Simulation summary

Sn4Ge4Se7Te (Pm), neutral Se vacancy (site 7 of 7), 32-atom cell / HSE06@PBE / calculated maximum bandgap in the neighbourhood of the Fermi energy 1.095 eV / calculated energy of the lowest unoccupied state relative to the highest occupied state 1.095 eV
HfSiC2 (P3m1), Ga substituting for Si (site 1 of 2), 1 in 8 / DFT-PBE / calculated maximum bandgap in the neighbourhood of the Fermi energy 0.904 eV / calculated energy of the lowest unoccupied state relative to the highest occupied state 0.000 eV
TiSnF8 (Cmmm), Bi substituting for Ti, 1 in 4 / PBE+D3(BJ) / calculated maximum bandgap in the neighbourhood of the Fermi energy 2.000 eV / calculated energy of the lowest unoccupied state relative to the highest occupied state 0.554 eV
NaReO$_4$ (C2/c, monoclinic), neutral Na monovacancy, 24-atom cell / DFT-r2SCAN / calculated maximum bandgap in the neighbourhood of the Fermi energy 3.800 eV / calculated energy of the lowest unoccupied state relative to the highest occupied state 0.000 eV
Zn2SiO4 (I-42d), neutral Zn vacancy, 28-atom cell / DFT-PBEsol / calculated maximum bandgap in the neighbourhood of the Fermi energy 2.891 eV / calculated energy of the lowest unoccupied state relative to the highest occupied state 0.000 eV [observed: undoped Zn2SiO4 (willemite, R-3): band gap 5.4 eV]
ordered FeSi$_{0.75}$Ge$_{0.25}$ (R3, rhombohedral) / B3LYP / calculated maximum bandgap in the neighbourhood of the Fermi energy 1.706 eV / calculated energy of the lowest unoccupied state relative to the highest occupied state 1.706 eV
AlAs, Te replacing As, 1 in 16 / PBE0 / calculated maximum bandgap in the neighbourhood of the Fermi energy 1.910 eV / calculated energy of the lowest unoccupied state relative to the highest occupied state 0.000 eV [observed: undoped AlAs (cubic, F-43m): band gap 2.16 eV (indirect)]
Cd6S3Se2Te (Cm), neutral Te interstitial, 36-atom cell / HSE06@PBE / calculated maximum bandgap in the neighbourhood of the Fermi energy 1.314 eV / calculated energy of the lowest unoccupied state relative to the highest occupied state 1.314 eV
cubic BP, Se replacing P, 1 in 27 / DFT (LDA) / calculated maximum bandgap in the neighbourhood of the Fermi energy 1.126 eV / calculated energy of the lowest unoccupied state relative to the highest occupied state 0.000 eV [observed: undoped BP (F-43m): band gap 2.02 eV]
Ga3AlN2P2 (Cm) / DFT-PBEsol / calculated maximum bandgap in the neighbourhood of the Fermi energy 0.274 eV / calculated energy of the lowest unoccupied state relative to the highest occupied state 0.274 eV
Ga7AlAs8 (Pm) / r2SCAN+D4 / calculated maximum bandgap in the neighbourhood of the Fermi energy 1.069 eV / calculated energy of the lowest unoccupied state relative to the highest occupied state 1.069 eV
Ba$_3$HfTi$_2$O$_9$ (Pmm2, orthorhombic), neutral Hf on the Ba site (site 2 of 2), 30-atom cell / DFT-HSE06 / calculated maximum bandgap in the neighbourhood of the Fermi energy 3.081 eV / calculated energy of the lowest unoccupied state relative to the highest occupied state 0.741 eV / M$_{tot}$ per cell 2 Bohr magnetons / maximum local spin moment 0.325 Bohr magnetons